r2SCAN+D3(BJ) gives Hf3S4Te2 (C2/m, #12) a lattice constant a of 15.07 angstrom, a b-axis length of 3.717 angstrom, a unit-cell edge length c of 8.923 angstrom, a density ρ of 6.431 g/cm³, a mean NN distance of 2.591 angstrom and a conventional unit cell angle β of 108.4 deg.
GGA-PBEsol predicts that NiPt3MnFe (P4mm, #99) (pressure: 2 GPa) (remark: not the ground state) has a lattice constant a of 2.701 angstrom, a unit-cell edge length c of 10.90 angstrom, a density ρ of 15.76 g/cm³, a mean NN distance of 2.626 angstrom, a shortest Fe–neighbor distance in the first coordination shell of 2.625 angstrom and a longest Fe–neighbour distance in the first coordination sphere of 2.701 angstrom.
r2SCAN+rVV10 gives Re2MoTe6 (C2/m) (at 6 GPa) a lattice constant a of 16.69 angstrom, a b-axis length of 3.353 angstrom, a unit-cell edge length c of 7.787 angstrom, a density ρ of 10.10 g/cm³, a mean NN distance of 2.641 angstrom and a shortest Mo–neighbor distance in the first coordination shell of 2.719 angstrom.
r²SCAN predicts that Hg2Ge2PAs3 (C2, #5) ((001) biaxial strain, ε = +1%) has a lattice constant a of 8.457 angstrom, a b-axis length of 11.37 angstrom, a unit-cell edge length c of 8.316 angstrom, a density ρ of 6.665 g/cm³, a mean NN distance of 2.463 angstrom and a shortest As–neighbor distance in the first coordination shell of 2.444 angstrom.
r²SCAN gives Au2Ag5 (C2/m, #12) ((100) biaxial strain, ε = +1%) a lattice constant a of 4.986 angstrom, a b-axis length of 2.943 angstrom, a unit-cell edge length c of 16.80 angstrom, a density ρ of 12.66 g/cm³, a mean NN distance of 2.895 angstrom and a shortest Au–neighbor distance in the first coordination shell of 2.895 angstrom.
r²SCAN predicts that Mo3Ti4 (Cm, #8) ((010) biaxial strain, ε = -2%) has a lattice constant a of 9.837 angstrom, a b-axis length of 3.224 angstrom, a unit-cell edge length c of 7.046 angstrom, a density ρ of 7.212 g/cm³, a mean NN distance of 2.645 angstrom and a shortest Mo–neighbor distance in the first coordination shell of 2.584 angstrom.
GGA-PBEsol predicts that IrCr2 (Fd-3m, #227) has a lattice constant a of 6.603 angstrom, a density ρ of 13.67 g/cm³ and a mean NN distance of 2.469 angstrom.
GGA-PBEsol gives La3Zn2In4 (C2/m) a lattice constant a of 11.34 angstrom, a b-axis length of 4.782 angstrom, a unit-cell edge length c of 9.127 angstrom, a density ρ of 7.210 g/cm³, a mean NN distance of 2.881 angstrom and a conventional unit cell angle β of 110.5 deg.
r²SCAN predicts that Ta2YLaO8 (C2, #5) has a lattice constant a of 7.117 angstrom, a b-axis length of 11.21 angstrom, a unit-cell edge length c of 5.115 angstrom, a density ρ of 7.609 g/cm³, a mean NN distance of 1.977 angstrom and a conventional unit cell angle β of 129.9 deg.
r²SCAN predicts that MoAsO5 (C2/c, #15) (pressure: 4 GPa) has a lattice constant a of 7.615 angstrom, a b-axis length of 7.042 angstrom, a unit-cell edge length c of 7.372 angstrom, a density ρ of 4.864 g/cm³, a mean NN distance of 1.743 angstrom and an average distance from the As site to its 4 nearest neighbors of 1.690 angstrom.
HSE predicts that GaLaN2 (P3121, #152) has a lattice constant a of 5.663 angstrom, a unit-cell edge length c of 6.520 angstrom, a density ρ of 6.510 g/cm³, a mean NN distance of 2.047 angstrom, a shortest La–neighbor distance in the first coordination shell of 2.480 angstrom and a longest La–neighbour distance in the first coordination sphere of 2.505 angstrom.
r²SCAN gives KC2N2I (C2/m) (+2% uniaxial strain along [010]) a lattice constant a of 7.325 angstrom, a b-axis length of 4.619 angstrom, a unit-cell edge length c of 8.955 angstrom, a density ρ of 2.396 g/cm³, a mean NN distance of 1.632 angstrom and a shortest K–neighbor distance in the first coordination shell of 2.842 angstrom.
GGA-PBEsol predicts that Pd2Pt2Co (I4/mmm, #139) (pressure: 10 GPa) has a lattice constant a of 2.673 angstrom, a unit-cell edge length c of 18.83 angstrom, a density ρ of 16.34 g/cm³, a mean NN distance of 2.608 angstrom, a shortest Co–neighbor distance in the first coordination shell of 2.565 angstrom and a longest Co–neighbour distance in the first coordination sphere of 2.673 angstrom.
r²SCAN predicts that Al5In2P5As2 (R3m, #160) has a lattice constant a of 3.995 angstrom, a unit-cell edge length c of 68.65 angstrom, a density ρ of 3.514 g/cm³ and a mean NN distance of 2.420 angstrom.
r²SCAN gives Co3Ni3Sn2 (R3m) a lattice constant a of 4.185 angstrom, a unit-cell edge length c of 20.59 angstrom, a density ρ of 9.412 g/cm³ and a mean NN distance of 2.530 angstrom.
r2SCAN+rVV10 gives MnTe2 (R-3m, #166) a lattice constant a of 3.889 angstrom, a unit-cell edge length c of 36.72 angstrom, a density ρ of 6.425 g/cm³, a mean NN distance of 2.714 angstrom and a minimum nearest-neighbour distance for Mn of 2.713 angstrom. In experiments on MnTe2 (Pa-3), the density is 6.15 g/cm³ (from lattice constant).
r2SCAN+D3(BJ) predicts that Pt5SSe4Te5 (P3m1) (+1% biaxial strain in the (0001) plane) has a lattice constant a of 3.927 angstrom, a unit-cell edge length c of 24.98 angstrom, a density ρ of 9.762 g/cm³, a mean NN distance of 2.607 angstrom, a shortest Se–neighbor distance in the first coordination shell of 2.557 angstrom and a longest Se–neighbour distance in the first coordination sphere of 2.591 angstrom.
r2SCAN+D3(BJ) gives Lu2Br5 (P21/m) (-3% uniaxial strain along [010]) a lattice constant a of 8.017 angstrom, a b-axis length of 3.692 angstrom, a unit-cell edge length c of 13.18 angstrom, a density ρ of 6.383 g/cm³, a mean NN distance of 2.784 angstrom and a shortest Lu–neighbor distance in the first coordination shell of 2.741 angstrom.
r²SCAN gives Ni2PdSi4 (R-3m, #166) a lattice constant a of 3.667 angstrom, a unit-cell edge length c of 24.44 angstrom, a density ρ of 5.884 g/cm³ and a mean NN distance of 2.327 angstrom.
r²SCAN predicts that ThMn12-type Fe12La has a lattice constant a of 8.651 angstrom, a unit-cell edge length c of 4.755 angstrom, a density ρ of 7.550 g/cm³ and a mean NN distance of 2.477 angstrom.
GGA-PBEsol gives Al3InP4 (Amm2, #38) ((100) biaxial strain, ε = -2%) a lattice constant a of 3.997 angstrom, a b-axis length of 7.722 angstrom, a unit-cell edge length c of 10.91 angstrom, a density ρ of 3.153 g/cm³, a mean NN distance of 2.359 angstrom and a shortest P–neighbor distance in the first coordination shell of 2.321 angstrom.
GGA-PBEsol gives CrIr4 (I4/m) a lattice constant a of 5.990 angstrom, a unit-cell edge length c of 3.773 angstrom, a density ρ of 20.14 g/cm³ and a mean NN distance of 2.638 angstrom.
r²SCAN predicts that AgCuAu2Sn2 (Immm) (+2% uniaxial strain along [100]) has a lattice constant a of 4.114 angstrom, a b-axis length of 4.186 angstrom, a unit-cell edge length c of 13.46 angstrom, a density ρ of 11.50 g/cm³, a mean NN distance of 2.749 angstrom and a shortest Cu–neighbor distance in the first coordination shell of 2.763 angstrom.
r²SCAN gives Ni2Pt3Co2 (I4mm, #107) (uniaxial strain ε = -1.2% along [110]) a lattice constant a of 2.659 angstrom, a unit-cell edge length c of 25.41 angstrom, a density ρ of 15.17 g/cm³, a mean NN distance of 2.546 angstrom, a shortest Co–neighbor distance in the first coordination shell of 2.461 angstrom and a longest Co–neighbour distance in the first coordination sphere of 2.659 angstrom.